First-principles data

Q: What does r2SCAN give for amorphous (SiO2)0.559(GeO2)0.324(Al2O3)0.117 (remark: a learned potential made the glass)?
A: The static dielectric constant is 4.94.

Q: What does r2SCAN give for amorphous (GeO2)0.371(TiO2)0.227(Nb2O5)0.031(TeO2)0.371 (remark: a learned potential made the glass)?
A: The static dielectric constant is 18.4.

Q: What does r2SCAN give for amorphous Ta50Sr27Hf18Si5 oxide (remark: a learned potential made the glass)?
A: The static dielectric constant is 15.5.

Task: estimate the r2SCAN result for amorphous Ge27As29Te44 (remark: a learned potential made the glass).
Answer: static dielectric constant 22.2

Task: estimate the r2SCAN with HSE06's shift result for amorphous (Ta2O5)0.235(ZrO2)0.407(TiO2)0.358 (remark: a learned potential made the glass).
Answer: theoretical Tauc gap 4.25 eV and refractive index at 633 nm 2.261

Task: estimate the a learned potential result for amorphous Si69La25Ti6 oxynitride with 40% N.
Answer: density 3.877 g/cm³, number density 74.10 atoms/nm³ and mean coordination of the cations 4.846

Task: estimate the r2SCAN result for amorphous Ge20As8Se72 (remark: a learned potential made the glass).
Answer: static dielectric constant 8.48

Task: estimate the r2SCAN+rVV10 result for amorphous (SiO2)0.913(Na2O)0.087 (remark: a learned potential made the glass).
Answer: density 2.262 g/cm³, Young's modulus 64.2 GPa, mean coordination of the cations 4.16, mean bond length 1.779 Å and formation energy -2.90 eV/atom

Task: estimate the r2SCAN result for amorphous Si0.64Zr0.25Al0.11O0.835N0.74 (remark: a learned potential made the glass).
Answer: static dielectric constant 10.9

Task: estimate the r2SCAN+rVV10 result for amorphous As31Te10Se59 (remark: a learned potential made the glass).
Answer: density 4.579 g/cm³, Young's modulus 14.4 GPa, mean coordination 2.33, mean bond length 2.456 Å and formation energy -0.00242 eV/atom

Q: What does r2SCAN give for amorphous Co78Si10B12 (remark: a learned potential made the glass)?
A: The density is 8.101 g/cm³, the mean coordination is 12.2, the mean bond length is 2.440 Å and the formation energy is -0.0126 eV/atom.

Q: What does r2SCAN+rVV10 give for amorphous (ZnO)0.695(MgO)0.235(Ga2O3)0.07 (remark: a learned potential made the glass)?
A: The density is 4.902 g/cm³, the Young's modulus is 95.7 GPa, the mean coordination of the cations is 4.17, the mean bond length is 1.969 Å and the formation energy is -1.88 eV/atom.

Q: What does r2SCAN with HSE06's shift give for amorphous Si26Se74 (remark: a learned potential made the glass; this method failed a lab check: Tauc gap, between like materials)?
A: The theoretical Tauc gap is 2.12 eV.

Task: estimate the r2SCAN with HSE06's shift result for amorphous Hf67Ti27Nb6 oxide (remark: a learned potential made the glass).
Answer: theoretical Tauc gap 4.30 eV and refractive index at 633 nm 2.171

Task: estimate the r2SCAN with HSE06's shift result for amorphous Si76H24 (at.%, 2.041 g/cc) (remark: a learned potential made the glass; this method failed a lab check: refractive index).
Answer: refractive index at 633 nm 3.742

Q: What does r2SCAN+rVV10 give for amorphous (La2O3)0.299(HfO2)0.468(SiO2)0.234 (remark: a learned potential made the glass)?
A: The density is 6.717 g/cm³, the Young's modulus is 94.5 GPa, the mean coordination of the cations is 6.26, the mean bond length is 2.262 Å and the formation energy is -3.63 eV/atom.